Simulation summary

1. a-Al₂O₃ surface, F surface density 7.2 nm⁻², reaction Al* + F* + Si(CH3)3(OCH3)(g) → Al(OCH3)* + SiF(CH3)3(g) at a top Al atom (originally bonded to 2 O and 2 F), 1.11 nm² cell: RPBE//r²SCAN+rVV10 (remark: not checked against measurements; one patch of a glass that a learned potential made; the surface is metastable, as it has a lower form) reaction energy of ligand uptake 0.09 eV
2. bare monoclinic HfO2(-111), reaction Hf* + CH3SH(g) → Hf(SCH3)* + H* (on O) at a top Hf atom (originally bonded to 6 O), 1.31 nm² cell: RPBE//r²SCAN+rVV10 (remark: not checked against measurements) reaction energy of ligand uptake -0.73 eV
3. ZrO₂(1̄11) (monoclinic, fluorinated surface, 18.0 F/nm²), reaction Zr(NH3)* + NH3(g) → Zr(NH3)2* at a top Zr atom (originally bonded to already come out onto the surface, 6.4 Å from its site, and has 6 F), in a rebuilt form of the surface, 1.33 nm² cell: HSE06-D3(BJ)//r²SCAN+rVV10 (remark: not checked against measurements; includes a rearrangement of the surface; the surface has many rebuilt forms, and lower ones may exist; the surface is metastable, as it has a lower form) reaction energy of ligand uptake -1.54 eV
4. HfF₄(100) slab, reaction Hf(Me2amd)2* + F* + H(Me2amd)(g) → Hf(Me2amd)3* + HF(g) (Me2amd = N,N'-dimethylacetamidinate) at a top Hf atom (originally bonded to 6 F), 1.52 nm² cell: rev-vdW-DF2//r²SCAN+rVV10 (remark: not checked against measurements; a state may be metastable) reaction energy of ligand uptake 0.76 eV
5. α-AlF₃(011̄2) with one extra AlF₃ formula unit, reaction Al(hfac)* + F* + Hhfac(g) → Al(hfac)2* + HF(g) at the added Al atom (originally bonded to 5 F), 1.92 nm² cell: HSE06-D3(BJ)//r²SCAN+rVV10 (remark: not checked against measurements; a state may be metastable; crowded by its periodic images) reaction energy of ligand uptake -0.63 eV
6. a-GaF₃, reaction Ga(CH3)* + F* + CH4(g) → Ga(CH3)2* + HF(g) at a top Ga atom (originally bonded to 5 F), 1.39 nm² cell: RPBE//r²SCAN+rVV10 (remark: not checked against measurements; a state may be metastable; one site of one small amorphous model) reaction energy of ligand uptake 1.96 eV
7. F-terminated wurtzite ZnO(101̄0) with 11.9 F/nm², reaction Zn(OH)* + F* + H2O(g) → Zn(OH)2* + HF(g) at a top Zn atom (originally bonded to 4 F and 1 O), 1.34 nm² cell: RPBE//r²SCAN+rVV10 (remark: not checked against measurements; the surface is metastable, as it has a lower form) reaction energy of ligand uptake 0.23 eV